1. free-standing (001) slab of antipolar orthorhombic (Pbca) Hf0.5Zr0.5O2 with 8 cation layers, indexed with a = 10.0 Å, b = 5.2 Å, c = 5.1 Å, alternating Hf/Zr layers, no adsorbates: r2SCAN+rVV10 (remark: not checked against measurements) surface stress along the 5.24 Å cell edge (tensile positive) 0.89 N/m, surface stress perpendicular to the 5.24 Å cell edge (tensile positive) 1.25 N/m, surface shear stress magnitude along the 5.24 Å cell vector 0.00 N/m
2. isolated slab with 8 metal-atom layers built from bulk P42/nmc ZrO2 in the (112) orientation, Miller indices referred to a 3.6 × 3.6 × 5.2 Å cell, under +3% biaxial strain, clean surfaces: r2SCAN+rVV10 (remark: not checked against measurements; it may have no barrier to the lower form; only metastable) surface stress along the 5.24 Å cell edge (tensile positive) -5.47 N/m, surface stress perpendicular to the 5.24 Å cell edge (tensile positive) 1.94 N/m, surface shear stress magnitude along the 5.24 Å cell vector 0.03 N/m